crystal	case	theory	remark	result
hydroxylated monoclinic HfO2(-111), with 2.3 terminal OH and 2.3 bridging OH per nm²	reaction O-H* + SiH3Cl → O-SiH3* + HCl (first ligand exchange), 1.31 nm² cell	RPBE//r²SCAN+rVV10	not checked against measurements	adsorption energy prior to reaction (negative values indicate binding) -0.07 eV; reaction energy ΔE at the best site sampled, with reactants and products at infinite separation 0.44 eV
OH-terminated α-cristobalite SiO2(101) with 4.9 OH nm⁻² as single silanols	reaction O-SiMe(NMe2)2* + H2O → O-SiMe(NMe2)(OH)* + HNMe2 (co-reactant's ligand exchange; following O-H* + SiMe(NMe2)3 → O-SiMe(NMe2)2* + HNMe2; the grafted Si is bonded to one O of the surface), simulation box cross-sectional area: 1.63 nm2	rev-vdW-DF2//r²SCAN+rVV10	not checked against measurements	adsorption energy prior to reaction (negative values indicate binding) -0.70 eV; overall reaction energy ΔE (isolated reactants → isolated products) -0.11 eV; reaction energy ΔE at the best site sampled, with reactants and products at infinite separation -0.53 eV
bare GaAs(110)	etch step *AsH + HCl(g) → Cl (on 1 Ga) + *AsH-H (HCl splitting its H-Cl bond; once the site has reacted with 1 HCl), 1.35 nm² cell	r²SCAN+rVV10	not checked against measurements	pre-reaction adsorption energy (negative = favorable) -0.76 eV; product energy relative to the separated reactants -0.45 eV
Ge(111) with a monolayer of H (one on each outermost Ge atom)	etch step (*Ge)GeH2Cl + HF(g) → *GeH + GeH2ClF(g) (HF breaking the last Ge-Ge back bond), simulation box with 1.25 nm² in-plane area	HSE06-D3(BJ)//r²SCAN+rVV10 with a ωB97M-V cluster correction	not checked against measurements	pre-reaction adsorption energy (negative = favorable) -0.27 eV; overall reaction energy (isolated reactants to isolated products) 0.18 eV; reaction energy from separated reactants to adsorbed products -0.07 eV; desorption energy E_des of the volatile product 0.24 eV